Relaxed structures from a DFT study of an O vacancy near the interface of Al2SiO5 on GaN(0001)

They can include metastable forms and reference structures, such as a clean host or a free molecule. Learned potentials proposed many of the starting structures, and made any amorphous part.

A periodic cell (Al30Ga75H4N75O75Si15, charge +2), relaxed in r2SCAN:
274
Lattice="11.4785 0 0 -0.4415 11.47 0 0.5053 -0.5656 23.5528" pbc="T T T"
N 3.57 0.875 0.021
N 0.466 1.606 0.047
N 10.264 7.794 0.049
N 0.95 10.079 0.012
N 2.708 3.9 0.089
N 8.071 5.507 0.074
N 7.215 8.591 0.069
N 9.353 10.828 0.068
Ga 8.428 0.659 0.526
Ga 5.363 1.46 0.495
Ga 7.562 3.701 0.578
Ga 4.517 4.466 0.574
Ga 1.407 5.224 0.624
Ga 9.876 5.952 0.604
Ga 6.706 6.793 0.643
Ga 3.642 7.492 0.56
Ga 0.56 8.278 0.649
Ga 5.816 9.802 0.581
Ga 2.779 10.504 0.579
Ga 2.237 2.139 0.7
Ga 10.695 2.945 0.674
Ga 8.933 9.033 0.729
Ga -0.355 11.327 0.716
N 8.452 0.646 2.494
N 5.383 1.416 2.474
N 7.585 3.703 2.532
N 4.508 4.455 2.543
N 3.609 7.518 2.541
N 5.828 9.851 2.538
N 2.735 10.579 2.545
N 2.279 2.151 2.62
N 10.679 2.935 2.609
N 1.415 5.245 2.575
N 9.82 5.993 2.567
N 6.719 6.773 2.591
N 0.549 8.289 2.582
N 8.938 9.062 2.643
N -0.364 11.339 2.632
Ga 6.696 0.156 3.18
Ga 3.632 0.885 3.196
Ga 8.898 2.428 3.192
Ga 5.821 3.193 3.182
Ga 2.745 3.958 3.195
Ga 11.135 4.726 3.227
Ga 8.043 5.489 3.194
Ga 4.942 6.243 3.176
Ga 1.869 7.015 3.226
Ga 10.262 7.771 3.232
Ga 7.144 8.562 3.208
Ga 4.06 9.306 3.178
Ga 0.985 10.074 3.232
Ga 9.335 10.859 3.235
Ga 0.517 1.658 3.259
N 6.708 0.159 5.14
N 5.824 3.202 5.143
N 4.939 6.248 5.135
N 4.059 9.324 5.143
N 3.623 0.906 5.159
N 0.524 1.668 5.202
N 8.911 2.435 5.155
N 2.737 3.959 5.159
N 11.135 4.726 5.176
N 8.041 5.492 5.153
N 1.854 7.023 5.175
N 10.253 7.794 5.18
N 7.144 8.566 5.159
N 0.97 10.092 5.184
N 9.345 10.867 5.182
Ga 11.556 -0.113 5.827
Ga 8.463 0.664 5.816
Ga 5.385 1.427 5.789
Ga 2.296 2.183 5.807
Ga 10.677 2.947 5.805
Ga 7.586 3.711 5.789
Ga 4.498 4.475 5.795
Ga 1.425 5.234 5.807
Ga 9.809 6.004 5.788
Ga 6.699 6.771 5.763
Ga 3.632 7.531 5.772
Ga 0.543 8.307 5.815
Ga 8.913 9.071 5.79
Ga 5.821 9.844 5.783
Ga 2.739 10.594 5.807
N 5.382 1.441 7.745
N 9.82 6.012 7.74
N 6.694 6.778 7.715
N 3.636 7.533 7.714
N 8.919 9.079 7.746
N 5.823 9.857 7.742
N 11.54 -0.1 7.795
N 8.468 0.674 7.784
N 2.279 2.184 7.78
N 10.687 2.956 7.77
N 7.589 3.719 7.759
N 4.487 4.476 7.765
N 1.43 5.238 7.769
N 0.553 8.329 7.773
N 2.729 10.608 7.779
Ga 8.035 5.53 8.323
Ga 7.147 8.558 8.348
Ga 6.69 0.171 8.388
Ga 3.629 0.93 8.381
Ga 0.514 1.678 8.42
Ga 8.929 2.461 8.395
Ga 5.814 3.218 8.398
Ga 2.735 3.957 8.43
Ga 11.142 4.739 8.38
Ga 4.937 6.266 8.392
Ga 1.888 7.034 8.367
Ga 10.255 7.807 8.353
Ga 4.06 9.3 8.36
Ga 0.955 10.122 8.424
Ga 9.332 10.85 8.424
N 3.637 0.941 10.345
N 8.053 5.571 10.267
N 4.93 6.26 10.347
N 1.905 7.04 10.303
N 10.279 7.814 10.297
N 7.139 8.56 10.288
N 4.06 9.284 10.3
N 6.675 0.197 10.364
N 0.495 1.679 10.423
N 8.951 2.495 10.384
N 5.822 3.231 10.37
N 2.718 3.924 10.442
N 11.162 4.749 10.357
N 0.928 10.17 10.439
N 9.288 10.858 10.412
Ga 7.6 3.817 10.843
Ga 9.822 6.048 10.859
Ga 6.685 6.795 10.925
Ga 0.569 8.31 10.871
Ga 5.816 9.839 10.857
Ga 2.785 10.583 10.887
Ga 8.432 0.713 10.951
Ga 5.36 1.457 11.033
Ga 2.281 2.11 10.993
Ga 10.713 3.003 11.025
Ga 4.499 4.507 11.034
Ga 1.454 5.293 10.951
Ga 8.892 9.017 11.007
Ga 11.446 -0.07 11.082
Ga 3.644 7.54 11.086
H 8.977 8.75 12.514
O 3.253 10.752 12.643
O 7.637 3.951 12.72
O 9.805 5.733 12.731
O 0.913 8.186 12.675
O 5.855 9.76 12.676
O 8.254 1.09 12.847
O 4.26 4.469 12.842
O 1.271 5.518 12.85
O 6.818 6.554 12.758
O 2.016 1.327 12.922
O 5.573 1.746 12.928
O 3.621 7.342 12.907
O 10.882 0.388 12.976
O 11.198 3.19 13.008
Al 7.214 2.406 13.364
Al 11.219 4.933 13.458
Al 8.19 5.573 13.523
Si 2.715 -0.02 13.657
Al 0.41 1.681 13.738
Al 2.23 6.766 13.744
Al 9.382 0.298 13.972
Si 0.546 8.896 14.065
Si 6.403 10.083 14.081
O 8.058 10.178 14.099
O 1.117 10.409 14.101
Si 4.294 4.781 14.389
Al 6.296 7.116 14.4
O 10.507 8.819 14.484
Al 4.998 1.686 14.636
O 8.067 7.199 14.696
O 3.667 0.488 14.929
O 5.544 5.644 14.934
Al 8.872 8.729 14.944
O 6.705 2.387 15.029
O 8.648 4.661 14.978
O 1.304 7.741 15.009
O 6.28 -0.277 15.139
O 4.061 3.25 15.071
O 3.001 5.614 15.059
O 5.973 8.789 15.13
O 11.189 5.507 15.18
O 9.514 1.171 15.437
O 0.846 1.447 15.37
Si 9.796 5.045 15.975
Al 0.176 7.077 16.378
O 8.688 9.483 16.464
Al 5.83 10.031 16.515
Si 6.545 2.419 16.643
O 1.736 10.62 16.593
O 5.04 1.677 16.683
Al 3.726 0.106 16.781
Al 3.363 2.862 16.77
O 10.184 3.644 16.753
O 1.797 3.828 16.811
Al 1.117 0.689 16.894
Al 2.847 5.402 16.91
Al 9.476 1.901 17.004
O 9.787 6.366 16.952
O 11.424 8.631 17.15
O 6.605 3.885 17.219
O 7.656 1.502 17.42
O 1.465 6.416 17.408
O 2.684 1.393 17.461
Al 0.31 3.426 17.596
O 4.49 10.546 17.579
O 4.015 4.174 17.737
O 3.907 6.768 17.722
Si 0.986 9.678 17.733
O 11.238 1.649 17.802
O 6.76 6.893 17.805
Si 8.442 9.646 18.023
O 6.767 9.816 17.986
Al 8.502 6.706 18.279
O 0.216 10.974 18.396
O 9.411 -0.374 18.576
Al 5.579 4.147 18.612
Si 5.346 6.958 18.579
Al 2.405 7.387 18.624
O 2.144 9.07 18.61
O 8.829 8.33 18.838
O 9.166 2.534 19.007
O 11.362 4.116 19.126
Al 10.831 0.39 19.164
O 8.843 5.224 19.191
Al 5.414 10.085 19.197
Al 7.548 1.687 19.327
O 4.942 8.344 19.34
O 6.211 2.809 19.575
Si 9.79 4.005 19.562
O 5.422 5.63 19.562
O 6.9 0.096 19.914
O 2.015 6.779 20.134
O 10.704 0.918 20.881
O 5.221 10.056 21.079
O 1.632 -0.497 21.219
O 7.758 1.969 21.209
O 10.087 3.629 21.168
O 7.92 9.84 21.249
O 1.451 2.491 21.27
O 9.292 7.271 21.327
O 4.634 2.605 21.37
O 2.302 4.666 21.387
O 11.538 5.879 21.424
O 6.33 7.502 21.356
O 0.162 8.559 21.385
O 2.872 8.91 21.395
Si 6.267 2.912 21.481
Al 0.442 4.163 21.546
O 6.728 4.452 21.462
O 4.091 6.624 21.511
Al 4.587 8.414 21.534
Si 6.652 10.796 21.458
Al 5.712 5.857 21.552
Si 2.496 6.281 21.565
Al 0.859 0.928 21.749
Al 9.467 2.037 21.673
Al 7.886 8.15 21.741
Al 3.061 3.143 21.799
Si 10.797 7.227 21.832
Si 1.454 9.486 21.785
H 4.032 0.31 22.553
H 8.526 4.957 22.606
H 9.877 10.186 22.602
N 7.148 -0.365 23.231
N 6.338 2.64 23.367
N 2.308 6.463 23.382
N 9.453 1.872 23.501
N 11.675 4.092 23.494
N 5.488 5.674 23.535
N 4.609 8.697 23.496

A periodic cell (Al30Ga75H4N75O75Si15, charge +2), relaxed in r2SCAN:
274
Lattice="11.4785 0 0 -0.4415 11.47 0 0.5053 -0.5656 23.5528" pbc="T T T"
N 3.584 0.893 0.014
N 10.271 7.802 0.049
N 0.958 10.093 0.002
N 0.479 1.618 0.057
N 2.708 3.915 0.105
N 8.076 5.518 0.073
N 7.223 8.593 0.084
N 9.365 10.837 0.073
Ga 8.442 0.667 0.536
Ga 5.38 1.47 0.487
Ga 7.573 3.715 0.588
Ga 4.516 4.487 0.583
Ga 1.413 5.243 0.635
Ga 9.877 5.968 0.612
Ga 6.702 6.799 0.646
Ga 3.647 7.52 0.557
Ga 0.566 8.296 0.647
Ga 5.824 9.814 0.581
Ga 2.788 10.521 0.568
Ga 2.251 2.151 0.706
Ga 10.708 2.953 0.691
Ga 8.941 9.043 0.732
Ga -0.344 11.335 0.715
N 8.462 0.66 2.501
N 5.391 1.43 2.469
N 7.593 3.717 2.538
N 4.511 4.472 2.55
N 3.613 7.537 2.54
N 5.834 9.865 2.538
N 2.741 10.595 2.538
N 2.286 2.164 2.623
N 10.688 2.948 2.619
N 1.419 5.262 2.581
N 9.823 6.006 2.571
N 6.722 6.784 2.594
N 0.553 8.305 2.581
N 8.944 9.074 2.645
N -0.357 11.352 2.632
Ga 6.702 0.169 3.178
Ga 3.64 0.897 3.192
Ga 8.905 2.441 3.196
Ga 5.826 3.206 3.18
Ga 2.749 3.972 3.198
Ga 11.139 4.741 3.231
Ga 8.045 5.504 3.2
Ga 4.944 6.261 3.179
Ga 1.874 7.033 3.225
Ga 10.267 7.787 3.233
Ga 7.148 8.575 3.206
Ga 4.065 9.324 3.175
Ga 0.993 10.089 3.231
Ga 9.343 10.87 3.237
Ga 0.526 1.668 3.263
N 6.712 0.174 5.137
N 5.827 3.217 5.139
N 4.942 6.267 5.137
N 4.063 9.341 5.14
N 3.626 0.919 5.155
N 0.528 1.68 5.205
N 8.916 2.451 5.155
N 2.739 3.972 5.159
N 11.138 4.739 5.177
N 8.041 5.508 5.157
N 1.856 7.039 5.173
N 10.254 7.81 5.181
N 7.146 8.582 5.156
N 0.974 10.107 5.182
N 9.35 10.879 5.182
Ga 11.558 -0.1 5.827
Ga 8.469 0.678 5.81
Ga 5.386 1.442 5.783
Ga 2.3 2.194 5.806
Ga 10.682 2.961 5.807
Ga 7.589 3.724 5.786
Ga 4.501 4.491 5.789
Ga 1.428 5.25 5.803
Ga 9.812 6.018 5.785
Ga 6.702 6.791 5.766
Ga 3.634 7.55 5.771
Ga 0.544 8.322 5.81
Ga 8.911 9.086 5.793
Ga 5.825 9.859 5.781
Ga 2.744 10.609 5.807
N 5.378 1.457 7.734
N 9.822 6.024 7.732
N 6.697 6.803 7.72
N 3.634 7.554 7.713
N 5.828 9.876 7.738
N 11.539 -0.086 7.796
N 8.476 0.69 7.771
N 2.281 2.193 7.781
N 10.691 2.968 7.772
N 7.591 3.73 7.753
N 4.487 4.493 7.756
N 1.43 5.255 7.762
N 0.548 8.343 7.764
N 8.912 9.095 7.752
N 2.731 10.621 7.78
Ga 8.037 5.543 8.311
Ga 10.249 7.819 8.345
Ga 6.697 0.196 8.373
Ga 3.632 0.941 8.384
Ga 0.516 1.688 8.42
Ga 8.93 2.472 8.393
Ga 5.813 3.231 8.387
Ga 2.733 3.972 8.416
Ga 11.144 4.754 8.375
Ga 4.936 6.283 8.38
Ga 1.883 7.052 8.359
Ga 7.141 8.584 8.371
Ga 4.07 9.32 8.363
Ga 0.954 10.132 8.415
Ga 9.329 10.866 8.424
N 8.055 5.578 10.247
N 6.689 0.24 10.322
N 4.928 6.278 10.331
N 1.89 7.06 10.293
N 10.264 7.821 10.282
N 7.125 8.592 10.329
N 4.074 9.306 10.301
N 3.638 0.946 10.358
N 0.499 1.683 10.438
N 8.953 2.505 10.383
N 5.817 3.245 10.355
N 2.71 3.936 10.42
N 11.165 4.759 10.351
N 0.92 10.176 10.422
N 9.281 10.874 10.417
Ga 7.595 3.827 10.826
Ga 9.819 6.055 10.849
Ga 1.456 5.31 10.943
Ga 6.688 6.8 10.904
Ga 0.548 8.322 10.866
Ga 5.812 9.895 10.904
Ga 2.773 10.584 10.881
Ga 8.427 0.731 10.969
Ga 5.37 1.468 11.026
Ga 2.288 2.126 10.982
Ga 10.711 3.015 11.017
Ga 4.494 4.522 11.001
Ga 8.895 9.029 11.017
Ga 11.444 -0.073 11.066
Ga 3.634 7.558 11.058
H 9.058 8.78 12.519
O 3.172 10.651 12.647
O 7.627 3.941 12.698
O 9.811 5.717 12.717
O 6.869 6.525 12.72
O 0.784 8.209 12.678
O 5.852 10.323 12.661
O 4.195 4.484 12.792
O 1.269 5.53 12.841
O 8.308 1.139 12.896
O 5.557 1.779 12.923
O 3.571 7.358 12.863
O 10.852 0.364 13.016
O 2.023 1.295 12.977
O 11.207 3.178 13.003
Al 7.195 2.41 13.36
Al 11.226 4.927 13.441
Al 8.2 5.541 13.507
Si 2.709 -0.081 13.689
Al 0.413 1.658 13.71
Al 2.226 6.775 13.745
Al 9.348 0.198 13.973
Si 0.474 8.894 14.088
Si 6.293 10.038 14.128
O 8.019 10.095 14.098
O 1.06 10.405 14.144
Si 4.276 4.768 14.34
Al 6.292 7.045 14.343
Al 4.949 1.702 14.617
O 10.452 8.818 14.596
O 8.07 7.125 14.736
O 5.827 8.643 14.738
O 3.693 0.436 14.932
O 8.658 4.589 14.937
O 5.581 5.539 14.868
O 6.7 2.394 15.035
O 4.002 3.245 15.004
O 3.023 5.643 15.036
O 1.266 7.73 14.996
Al 8.791 8.691 14.975
O 11.184 5.488 15.168
O 6.479 -0.277 15.264
O 0.564 1.419 15.4
O 9.176 0.754 15.711
Si 9.794 4.997 15.937
Al 0.168 7.065 16.375
Al 7.745 -0.33 16.498
O 8.534 9.625 16.485
O 4.991 1.752 16.642
Si 6.488 2.439 16.637
O 10.2 3.545 16.636
O 1.736 10.6 16.588
Al 3.363 2.876 16.73
O 1.812 3.855 16.744
Al 3.747 0.092 16.888
Al 1.097 0.644 16.866
Al 2.864 5.426 16.879
O 9.762 6.288 16.949
Al 9.518 1.897 17.099
O 11.39 8.618 17.156
O 6.69 3.861 17.267
O 2.612 1.432 17.355
O 7.532 1.372 17.419
O 1.46 6.405 17.392
Al 0.339 3.388 17.51
O 4.046 4.193 17.679
O 3.892 6.776 17.723
O 6.752 6.861 17.744
Si 0.991 9.65 17.723
O 11.236 1.625 17.839
O 6.817 10.09 17.998
Si 8.399 9.606 18.139
O 4.284 10.937 18.095
Al 8.456 6.622 18.241
O 0.244 10.956 18.393
Si 5.349 7 18.535
O 9.492 -0.424 18.587
Al 5.583 4.186 18.609
Al 2.391 7.359 18.624
O 2.11 9.026 18.62
O 8.806 8.244 18.807
O 9.112 2.542 18.9
O 11.324 4.143 18.979
Al 5.376 10.169 19.135
Al 10.896 0.349 19.207
O 8.8 5.188 19.202
O 5.017 8.383 19.303
Al 7.512 1.744 19.408
Si 9.801 3.999 19.51
O 5.425 5.674 19.542
O 6.176 2.847 19.586
O 7.038 0.169 20.04
O 2 6.771 20.143
O 10.705 0.927 20.894
O 10.153 3.603 21.095
O 5.266 10.078 21.067
O 1.59 -0.494 21.208
O 7.802 2.143 21.218
O 1.457 2.507 21.283
O 9.296 7.261 21.326
O 7.971 9.816 21.27
O 4.647 2.645 21.406
O 2.31 4.679 21.408
O 11.523 5.867 21.422
O 6.333 7.526 21.368
O 0.17 8.551 21.381
O 2.881 8.94 21.38
Si 6.273 2.972 21.517
O 6.718 4.51 21.471
Al 5.699 5.897 21.544
O 4.09 6.662 21.501
Al 4.604 8.456 21.501
Si 6.698 10.774 21.47
Al 0.46 4.17 21.588
Si 2.505 6.297 21.57
Al 9.49 2.064 21.696
Al 0.866 0.943 21.765
Al 3.07 3.159 21.816
Si 10.801 7.223 21.831
Al 7.896 8.136 21.761
Si 1.456 9.494 21.771
H 4.053 0.329 22.545
H 8.522 4.974 22.605
H 9.877 10.194 22.607
N 7.178 -0.358 23.239
N 6.348 2.665 23.382
N 2.312 6.48 23.384
N 9.468 1.886 23.515
N 11.677 4.103 23.511
N 5.481 5.693 23.538
N 4.618 8.719 23.485

A periodic cell (Al30Ga75H4N75O75Si15, charge +1, net moment 1 μB), relaxed in r2SCAN:
274
Lattice="11.4785 0 0 -0.4415 11.47 0 0.5053 -0.5656 23.5528" pbc="T T T"
N 3.573 0.966 0.019
N 7.21 8.632 0.042
N 0.968 10.17 0.038
N 0.456 1.708 0.078
N 2.676 4.01 0.059
N 8.049 5.58 0.061
N 10.263 7.875 0.051
N 9.361 10.902 0.082
Ga 8.441 0.737 0.539
Ga 5.37 1.534 0.482
Ga 3.591 7.566 0.52
Ga 7.549 3.775 0.569
Ga 4.488 4.553 0.558
Ga 1.385 5.347 0.589
Ga 9.851 6.037 0.594
Ga 6.661 6.853 0.612
Ga 0.565 8.362 0.649
Ga 5.817 9.851 0.566
Ga 2.79 10.596 0.591
Ga 2.236 2.242 0.683
Ga 10.691 3.054 0.672
Ga 8.914 9.106 0.719
Ga -0.35 11.415 0.722
N 8.447 0.723 2.502
N 5.379 1.49 2.467
N 7.573 3.782 2.523
N 4.491 4.54 2.533
N 3.589 7.604 2.522
N 5.819 9.921 2.526
N 0.072 -0.049 2.638
N 2.275 2.238 2.608
N 10.672 3.026 2.605
N 1.399 5.34 2.552
N 9.801 6.078 2.555
N 6.694 6.85 2.57
N 0.537 8.376 2.585
N 8.92 9.139 2.635
N 2.735 10.663 2.552
Ga 6.686 0.225 3.176
Ga 3.626 0.97 3.193
Ga 0.511 1.743 3.249
Ga 8.889 2.51 3.18
Ga 5.806 3.271 3.163
Ga 2.726 4.049 3.178
Ga 11.123 4.817 3.211
Ga 8.02 5.573 3.177
Ga 4.918 6.333 3.165
Ga 1.86 7.104 3.224
Ga 10.249 7.856 3.225
Ga 7.127 8.633 3.201
Ga 4.052 9.381 3.177
Ga 0.982 10.158 3.235
Ga 9.33 10.933 3.233
N 6.694 0.225 5.14
N 8.9 2.51 5.136
N 5.808 3.279 5.124
N 2.718 4.045 5.14
N 8.018 5.577 5.134
N 4.919 6.347 5.13
N 4.046 9.404 5.146
N 3.611 0.982 5.158
N 0.513 1.744 5.194
N 11.12 4.809 5.155
N 1.847 7.116 5.175
N 10.239 7.879 5.176
N 7.123 8.645 5.155
N 0.967 10.173 5.185
N 9.34 10.94 5.177
Ga 11.549 -0.04 5.828
Ga 8.456 0.738 5.8
Ga 5.374 1.502 5.782
Ga 2.285 2.265 5.796
Ga 10.664 3.028 5.786
Ga 7.576 3.79 5.761
Ga 4.485 4.566 5.76
Ga 1.406 5.327 5.786
Ga 9.788 6.082 5.765
Ga 6.682 6.854 5.77
Ga 3.618 7.626 5.804
Ga 0.529 8.394 5.819
Ga 8.888 9.15 5.791
Ga 5.8 9.913 5.805
Ga 2.732 10.669 5.822
N 5.371 1.511 7.738
N 10.67 3.03 7.742
N 7.583 3.79 7.717
N 4.479 4.577 7.715
N 1.405 5.34 7.734
N 9.797 6.082 7.704
N 6.679 6.861 7.727
N 8.879 9.156 7.743
N 11.539 -0.041 7.799
N 8.466 0.738 7.756
N 2.271 2.268 7.767
N 3.619 7.643 7.764
N 0.531 8.419 7.777
N 5.79 9.918 7.774
N 2.72 10.678 7.803
Ga 5.803 3.313 8.336
Ga 8.021 5.592 8.312
Ga 10.219 7.875 8.319
Ga 6.697 0.234 8.375
Ga 3.612 1.002 8.38
Ga 0.494 1.75 8.395
Ga 8.909 2.524 8.375
Ga 2.725 4.07 8.368
Ga 11.122 4.818 8.352
Ga 4.921 6.348 8.4
Ga 1.857 7.122 8.38
Ga 7.12 8.636 8.401
Ga 9.323 10.918 8.427
Ga 4.039 9.405 8.473
Ga 0.958 10.196 8.467
N 8.037 5.606 10.243
N 10.227 7.865 10.229
N 6.701 0.251 10.323
N 8.923 2.532 10.346
N 5.804 3.336 10.281
N 2.716 4.082 10.33
N 11.14 4.817 10.31
N 1.859 7.135 10.319
N 3.619 1.036 10.352
N 0.474 1.742 10.37
N 4.908 6.342 10.359
N 7.104 8.629 10.363
N 9.291 10.905 10.408
N 4.022 9.421 10.487
N 0.953 10.237 10.522
Ga 7.581 3.849 10.842
Ga 5.409 1.549 10.871
Ga 2.246 2.307 10.872
Ga 1.413 5.37 10.936
Ga 9.798 6.107 10.852
Ga 6.686 6.825 10.937
Ga 0.493 8.374 10.882
Ga 8.442 0.756 10.986
Ga 10.672 3.064 10.973
Ga 4.482 4.572 11.009
Ga 8.898 9.065 11.016
Ga 5.83 9.94 11.02
Ga 11.447 -0.012 11.086
Ga 3.594 7.592 11.108
Ga 2.759 10.768 11.083
H 9.093 8.771 12.513
O 0.244 7.979 12.628
O 2.189 2.118 12.741
O 7.561 3.819 12.693
O 9.748 5.675 12.686
O 6.807 6.401 12.721
O 5.47 1.782 12.758
O 4.184 4.202 12.818
O 1.245 5.397 12.845
O 5.879 10.248 12.8
O 8.311 1.034 12.885
O 11.068 3.179 12.887
O 3.516 7.166 12.885
O 11.021 0.393 12.96
O 3.505 -0.056 13.063
Al 3.811 1.767 13.437
Al 7.103 2.259 13.389
Al 11.141 4.875 13.434
Al 0.572 1.8 13.506
Al 8.173 5.392 13.526
Al 2.354 6.37 13.855
Al 9.46 0.195 14
Si 0.446 8.485 14.102
O 1.165 9.934 14.076
O 8.182 10.001 14.146
Si 2.811 10.125 14.077
Si 6.456 9.975 14.258
Si 4.356 4.436 14.394
Al 6.297 6.912 14.37
O 8.069 6.947 14.706
O 5.613 5.329 14.841
O 5.95 8.539 14.785
O 4.001 2.842 14.939
O 8.764 4.434 14.892
O 1.394 7.415 14.941
O 10.606 8.182 15.003
Al 8.849 8.488 15.012
O 1.009 1.668 15.13
O 7.042 2.431 15.058
O 3.078 5.252 15.089
O 11.192 5.283 15.187
O 6.561 -0.357 15.331
O 9.718 0.855 15.563
O 3.33 10.427 15.552
Si 9.809 4.783 15.997
Al 11.524 6.853 16.293
Al 1.047 0.723 16.519
O 8.807 9.256 16.529
Si 6.679 2.536 16.562
O 0.363 10.498 16.591
Al 3.586 2.429 16.788
O 10.239 3.415 16.814
O 5.31 1.667 16.875
O 9.718 6.154 16.926
Al 6.305 -0.027 16.989
O 1.96 3.435 17.044
Al 2.881 5.093 16.954
O 2.725 0.866 17.185
Al 9.539 1.462 17.159
O 1.424 6.059 17.233
Al 3.023 10.691 17.23
O 6.876 3.921 17.298
O 7.624 1.381 17.457
O 4.209 3.974 17.555
Al 0.36 3.266 17.676
O 3.791 6.677 17.652
O 6.672 6.793 17.746
O 0.131 8.026 17.673
O 11.421 1.429 17.874
Si 0.526 9.56 17.874
O 6.781 10.108 17.95
O 2.197 9.285 17.998
Si 8.369 9.668 17.976
O 4.52 10.899 18.09
Al 8.421 6.676 18.22
O 9.491 -0.271 18.35
Al 2.113 7.392 18.267
Si 5.232 6.929 18.486
Al 5.676 4.155 18.562
O 8.601 8.343 18.878
O 9.199 2.491 19.046
O 11.378 4.09 19.142
O 8.829 5.228 19.206
O 4.952 8.335 19.244
Al 5.519 10.008 19.24
O -0.002 10.321 19.168
Al 10.906 0.218 19.275
Al 7.573 1.758 19.421
Si 9.787 4.007 19.531
O 5.315 5.614 19.517
O 6.223 2.849 19.612
O 2.024 7.027 19.925
O 7.102 0.159 20.052
O 10.704 0.954 20.926
O 5.34 10.037 21.071
O 10.108 3.729 21.166
O 2.302 4.775 21.231
O 1.75 -0.326 21.331
O 7.784 2.154 21.262
O 1.438 2.598 21.283
O 9.351 7.262 21.32
O 6.309 7.528 21.338
O 2.879 9.054 21.347
O 8.017 9.835 21.319
O 4.624 2.715 21.379
O 0.285 6.071 21.426
Si 2.349 6.417 21.388
O 3.993 6.723 21.449
O 0.176 8.699 21.445
Si 6.262 3.016 21.483
Al 0.451 4.254 21.485
O 6.689 4.563 21.46
Al 5.608 5.917 21.484
Al 4.561 8.466 21.532
Si 6.75 10.799 21.501
Al 9.489 2.132 21.684
Al 7.902 8.123 21.697
Al 0.859 1.042 21.787
Al 3.053 3.277 21.763
Si 10.846 7.343 21.846
Si 1.482 9.623 21.815
H 4.019 0.395 22.552
H 8.5 5.026 22.593
H 9.868 10.263 22.615
N 7.174 -0.31 23.25
N 2.279 6.563 23.33
N 6.319 2.725 23.375
N 9.456 1.953 23.514
N 11.657 4.199 23.455
N 5.436 5.754 23.504
N 4.598 8.775 23.486
